At the v2-sregTM level, LaZnAlGaSn (space group P4mm) shows a DOS within ~0.4 eV of EF of 0.473 states/eV per atom.
According to HSE06 hybrid DFT, CoCuO4 (space group I41md) (at 16 GPa) has a DOS within ~0.4 eV of EF of 0.072 states/eV per atom, a spin polarisation near the Fermi level of 67.94 % and a largest on-site spin moment of 0.887 μ_B.